{"formula": "a single Fe adatom at a close-packed step of Pt(100)", "xc": "transition-state theory on r2SCAN+rVV10", "remark": "this method missed its lab check on barriers", "intralayer hop rate per path on the terrace, 25 °C [s⁻¹]": 1.3e-09, "intralayer hop rate per path on the terrace, 100 °C [s⁻¹]": 2.8e-05, "intralayer hop rate per path on the terrace, 250 °C [s⁻¹]": 2.5, "intralayer hop rate per path on the terrace, 400 °C [s⁻¹]": 1400}
{"formula": "amorphous Ru50Nb50", "case": "melt-quenched, atoms at rest", "xc": "r2SCAN + Kubo-Greenwood on PBEsol geometries", "remark": "this method missed its lab check on glasses; a learned potential made the glass", "residual electrical resistivity [micro-ohm cm]": 123}
{"formula": "near-interface Si vacancy in Si2N2O/Si(001)", "case": "2.1 Å into the Si from interface 2, at a site bonded to 4 Si", "xc": "r2SCAN", "remark": "one site in one model; shallow levels aren't counted", "Fermi-level-independent charge state within the band gap of Si [e]": 0.00}
{"formula": "a free-standing (101) film of 8 cation layers cut from tetragonal (P42/nmc) Hf0.5Zr0.5O2", "case": "indexed on a 3.6 × 3.6 × 5.2 Å cell, Hf and Zr in alternate planes, with 4 × (O replaced by 2 F) on each face per 45 Å² cell", "xc": "one-shot HSE06 on r2SCAN+rVV10 orbitals and geometries", "remark": "this method missed its lab check; it may have no barrier to the lower form; only metastable; the k-mesh can miss a band edge", "ionisation energy from the bulk band edge (face with the higher vacuum level) [eV]": 9.03, "bulk-referenced IP of the surface with the lower vacuum energy [eV]": 8.93}
{"formula": "Ni replacing Cu at the (112)[1-10] STGB in θ-CuAl2", "case": "one solute atom per 0.83 nm²", "xc": "RPBE", "remark": "not checked against measurements; the fracture surfaces are metastable", "Rice-Wang change in work of separation per solute atom, solute at its most stable site on either fracture surface (negative if embrittling) [eV]": 0.38}
{"formula": "indium gallium oxide (amorphous, 1 In per 1 Ga)", "case": "H that isn't a hydroxyl's at an O vacancy holding one H (charge 0; with one electron trapped on metals)", "xc": "HSE06 on r2SCAN geometries", "remark": "not checked against measurements; a learned potential made the glass; such forms are almost never the stable ones; some sites may ionize in a larger cell; some sites have a separate and much higher structure than the next lower charge's", "isotropic part of the hydrogen-1 hyperfine tensor averaged over 12 sites [MHz]": 35, "minimum isotropic ¹H hyperfine coupling constant over 12 sites [MHz]": 5.0, "maximum ¹H Fermi contact term among 12 sites [MHz]": 125, "standard deviation (1σ) of the ¹H isotropic hyperfine coupling constant over 12 sites [MHz]": 41, "¹H isotropic hyperfine interaction, mean for the 3 sites bonded to 2 In [MHz]": 44, "isotropic ¹H hyperfine coupling, mean over the 5 sites where it's bonded to 1 In and 1 Ga [MHz]": 14}
{"formula": "wurtzite cadmium selenide", "sg": "P6_3mc, hexagonal", "case": "bismuth substituting for cadmium, with the pure elements as reservoirs", "xc": "rev-vdW-DF2 with HSE06 band edges", "remark": "not checked against measurements", "formation energy (EF = Eg/2) [eV]": 0.97, "energetically most favorable charge state, Fermi level halfway between VBM and CBM [e]": 1}
{"formula": "barium fluoride", "sg": "Fm-3m, cubic", "case": "fluorite-type structure, in shear on (111) along [11-2], other stresses relaxed", "xc": "r2SCAN", "remark": "this method missed its lab check; in r2SCAN an instability sets in before the peak; the crystal gives way abruptly", "ideal shear strength τ_max (first peak of true stress vs. strain) [GPa]": 8.98}